Crystal & Symmetry & Theory & Remark & Result \\
\hline
ordered Ge$_{0.25}$Si$_{0.75}$ & R-3m, No. 166 & r2SCAN meta-GGA & - & E$_f$ 0.01 eV atom⁻¹ \\
O$_5$RhSr$_3$ & P4/mbm, No. 127 & r2SCAN meta-GGA & - & E$_f$ -2.38 eV atom⁻¹ \\
BiO$_5$SiTi & P4/nmm, No. 129 & r2SCAN+U+rVV10 & the magnetic order is undecided & magnetic moment 0.12 Bohr magnetons per atom \\
AlCo$_2$ & Pnma, No. 62 & r2SCAN meta-GGA & - & V/N 11.8 Å3/atom \\
CsMo$_2$O$_8$Y & Pccm, No. 49 & HSE06 hybrid DFT & - & calculated band gap 4.99 eV \\
CaRbS$_3$Sc & P2$_1$/m, No. 11 & derived from the RPA on formation and cohesion (on r2SCAN's orbitals) & - & RPA heat of formation per unit mass 4.592 kJ/g \\
Mn$_7$Nb$_3$V$_2$(01-12) surface & R3m, No. 160 & r2SCAN meta-GGA & - & specific surface energy 2.34 J/m² \\
FMoO$_4$Sc(11-2) surface & C2/c, No. 15 & r2SCAN meta-GGA & - & specific surface energy 0.54 J/m² \\